Computed values

MgCoRuP2 (I-4m2)
functional: r2SCAN meta-GGA
E_f: -0.61 eV atom⁻¹

GdYW2Si2C (No. 8)
functional: r2SCAN meta-GGA
E_f: -0.58 eV atom⁻¹